First-principles data

Crystal & Symmetry & System & Functional & Remark & Result \\
\hline
a-InGaZnO4 (low density, 5.53 g/cc) & - & O atom (bonded to 1 In, 1 Ga and 1 Zn; to 2 In, 1 Ga and 1 Zn without the defect; 2.94 Å from the defect) at an O vacancy holding one H (charge +1; as H on metal; the missing O was bonded to 1 In and 2 Ga; nearest metals Ga at 1.7 Å, In at 2.2 Å, Ga at 2.5 Å, Zn at 3.0 Å and Ga at 3.5 Å) & r2SCAN & such values missed their lab check; a learned potential made the glass & ¹⁷O NMR quadrupolar coupling parameter C_Q 3.90 MHz; electric-field-gradient (EFG) asymmetry η 0.34 \\
an isolated pair of neutral Br and Rh atoms & - & lowest electronic state found, relative to the separate atoms & scalar-relativistic CCSD(T) & not checked against measurements & interatomic potential at 1 Å 178.8 eV; interatomic potential at 1.1 Å 110.5 eV; interatomic potential at 1.2 Å 68.17 eV; interatomic potential at 1.3 Å 41.88 eV; interatomic potential at 1.4 Å 25.33 eV; interatomic potential at 1.5 Å 14.77 eV \\
N_O defect in a-In-Ga-Zn-O with a cation ratio of In:Ga:Zn = 2:2:1 & - & at an O site originally bonded to Ga at 1.84 Å, Zn at 2.02 Å, In at 2.09 Å & HISS & a learned potential made the glass; not checked against measurements, and a related check on crystals missed; a single hole may be bound too weakly; one site in one model & Ec − ε(0/+) 1.54 eV; Ec − ε(-/0) 0.55 eV; ε(0/+) − Ev 1.85 eV; ε(-/0) − Ev 2.84 eV \\
reaction Ru(C2H5)Cp(CO)2* → Ru(C2H5)(CO)2* + (Cp)* on Ru(0001) precovered with 7.5 NH per nm² & - & 1.59 nm² cell & harmonic transition-state theory on r2SCAN+rVV10//rev-vdW-DF2 & the same calculation in rev-vdW-DF2 missed its lab check on clean surfaces' barriers; may be too fast, as any rise to the separated fragments isn't counted & log10(k1/s⁻¹), forward step, T = 200 °C -5.5; log10(k1/s⁻¹), forward step, T = 300 °C -1.9; log10(k1/s⁻¹), forward step, T = 400 °C 0.6; log10 of the unblocked reaction probability per gas-surface encounter at 300 °C (no blocking by the layer) -0.3 \\
AlCl3 on the hydroxylated (-111) facet of monoclinic-phase ZrO2 bearing 4.5 bridging OH nm⁻² & - & coverage 0.75 per nm², intact & RPBE-D3//r2SCAN+rVV10 & not checked against measurements; a bond of the surface opens & adsorption energy relative to ½ Al2Cl6 -2.44 eV \\
a-InGaZnO (In:Ga:Zn = 3:1:1) & - & 14 Ga atoms, defect-free, quenched sample 1 & r2SCAN & not checked against measurements; a learned potential made the glass & mean initial-state ΔEB(Ga 1s) for the 6 sites with Ga–O coordination number 4 (zero at the mean of all Ga sites) 0.16 eV; mean initial-state ΔEB(Ga 1s) for the 7 sites with Ga–O coordination number 5 (zero at the mean of all Ga sites) -0.11 eV \\
beta-N4Si3 & P6_3/m & Ge on the N site, on the N site with 3 Si neighbours at a mean 1.73 Å, net spin 1 μB at charge +2 and 0 μB at charge +1 & r2SCAN & one charge is never the lowest (negative U); one charge would lose its carrier to a band; from an extrapolated curve; such barriers missed their lab check, and real ones can be far lower & nonradiative hole capture barrier in the Marcus approximation, charge state +1 before capture 0.29 eV \\
reaction Ni(dmap)2* + H* → Ni(dmap)* + Hdmap* on Al/Ni-terminated NiAl(110) & - & Hdmap: 1-dimethylamino-2-propanol, dmap: 1-dimethylamino-2-propoxide & optB88-vdW//rev-vdW-DF2 & the same calculation in rev-vdW-DF2 missed its lab check; a lower path, on which other bonds change too, may exist; only an estimate, as no saddle converged & E_act vs. separately adsorbed reactants 0.57 eV \\
H adatom on a bare Cu(100) slab & - & coverage 0.99 per nm² & r2SCAN+rVV10 & - & net atoms-in-molecules (Bader) charge on the adsorbate -0.30 e; ΔΦ 0.00 eV; modulus of the adsorbate's Hirshfeld-projected spin magnetic moment 0.00 Bohr magnetons \\
GaN (wurtzite), Be content 8.33% and Ti content 8.33% of cation sites & - & stress-free, one quasi-random Ga40Be4Ti4N48 cell & LDA & the same calculation in r2SCAN+rVV10 missed its lab check & basal-plane high-frequency permittivity ε∞,11, 3 ∥ c 6.01; high-frequency dielectric constant parallel to the c axis 6.32 \\
zinc-blende CSi & - & As on the Si site, charge +1, no free-carrier scattering, 1e20 defects/cm³ & r2SCAN + T-matrix and Boltzmann transport & this method missed its lab check on dopants that give free carriers; the defect's scattering is probably a little low; may not be converged in the phonon mesh & lattice thermal conductivity at 300 K with a boundary scattering length of 20 nm 31.1 W/m-K; lattice thermal conductivity at 300 K with a boundary scattering length of 100 nm 70.5 W/m-K; lattice thermal conductivity at 300 K with a boundary scattering length of 1000 nm 126 W/m-K \\
alpha-quartz SiO2 & P3221 & C on Si's site next to Mg on Si's site, charge -1, C1 symmetry, local vibrational mode: the 2nd highest of 2 & HSE06 at r2SCAN's lattice & its lab check passed, but had no case like this & ν_harm 1392 cm⁻¹ \\
dissociative attachment process e + CoF(CO)3 → F + Co(CO)3⁻ in the gas phase & - & - & B2GP-PLYP-D3(BJ)//ωB97X-D3(BJ) & not checked against measurements; the double hybrid and the other functionals disagree; a ground state's spin is unsure; spin-contaminated & 0 K thermochemical limit for the reaction -0.75 eV \\
tetragonal (P42/nmc) phase of ZrO2 doped with Ca on 6.25% of cation sites, with 3.12% of the O sites vacant for charge compensation & - & stress-free, one quasi-random Zr30Ca2O62 cell & r2SCAN+rVV10 & - & average effective coordination number of Ca 7.1; average bond length lav of Ca 2.370 Å; average effective coordination number of Zr 6.7; average bond length lav of Zr 2.152 Å; average effective coordination number of O 3.4; average bond length lav of O 2.160 Å \\
BaAg2 intermetallic & P6/mmm & r2SCAN structure & LAK + Boltzmann transport with a constant mean free path & the same calculation in r2SCAN missed its lab check & apparent charge-carrier density from the modulus of the mean Hall constant at 295 K 0.784 ×10²² cm⁻³; μ_Hall/ℓ (T = 295 K, MFP ℓ in nm) 3.46 cm²/(V s) \\
TiN(111), with a full layer of O in the places of the next N, and H on one O in three & - & pyridine adsorbed, 0.93 nm² cell & r2SCAN+rVV10 & - & shift in the slab cell's dipole moment caused by adsorption (positive end towards vacuum counted as positive) 0.32 e Å; work function change upon adsorption -0.63 eV; zero-point energy (ZPE) contribution to the adsorption energy 0.02 eV; entropy change upon adsorption within the harmonic approximation, T = 250 °C, p = 1 bar -158 J/(mol K) \\